Computed values

At the DFT (r2SCAN) level, LiNi2Sb (Fm-3m) shows an enthalpy of formation of -0.3 eV atom⁻¹.
At the WC level, InAl$_{3}$AsSb$_{3}$ (Cm) (remark: doubtful: it includes the strain energy of another functional's geometry) shows an enthalpy of formation of -0.2 eV atom⁻¹.
At the MS-PBEl level, MnSeF (P3m1) (remark: doubtful: it includes the strain energy of another functional's geometry) shows an enthalpy of formation of -1.3 eV atom⁻¹.
According to hybrid DFT (HSE06), TaV$_{2}$Mo$_{5}$ (I4/mmm) (remark: doubtful: it includes the strain energy of another functional's geometry) has an enthalpy of formation of -0.1 eV atom⁻¹.
According to DFT (r2SCAN), BaSr$_{2}$TiSn$_{2}$O$_{9}$ (P3m1) has an enthalpy of formation of -2.8 eV atom⁻¹.
According to rSCAN, BaPt$_{3}$Cu$_{2}$ (P6/mmm) (remark: doubtful: it includes the strain energy of another functional's geometry) has an enthalpy of formation of -0.5 eV atom⁻¹.
At the OFR2 level, Y4InZn (P4/mmm) shows an enthalpy of formation of -0.3 eV atom⁻¹.
At the DFT (PBEsol) level, MgZn$_{5}$CdSe$_{7}$ (Cm) shows an enthalpy of formation of -0.7 eV atom⁻¹.
At the rSCAN level, MgZr2Au (P4mm) (remark: doubtful: it includes the strain energy of another functional's geometry) shows an enthalpy of formation of -0.3 eV atom⁻¹.
According to DFT (r2SCAN), LiHf$_{2}$N$_{3}$ (P$\bar{3}$m1) has an enthalpy of formation of -1.8 eV atom⁻¹.
According to vdW-DF, Ba$_{2}$HfTiRh$_{2}$P$_{4}$ (C222) has an enthalpy of formation of -1.1 eV atom⁻¹.
According to DFT (PBEsol), YAuOS (Cmme) has an enthalpy of formation of -2.0 eV atom⁻¹.
At the r2SCAN+D4 level, BaCdOSe (P6$_{3}$mc) shows an enthalpy of formation of -1.9 eV atom⁻¹.
At the MACE-MPA-0 (machine-learned potential) level, Mo$_{2}$TaNbC$_{4}$ (Pmm2) shows an enthalpy of formation of -0.2 eV atom⁻¹.
At the DFT (r2SCAN) level, perovskite Ti$_{3}$AlC shows an enthalpy of formation of -0.7 eV atom⁻¹.
At the rev-vdW-DF2 level, Y$_{2}$ZnIn (Amm2) (remark: doubtful: it includes the strain energy of another functional's geometry) shows an enthalpy of formation of -0.4 eV atom⁻¹.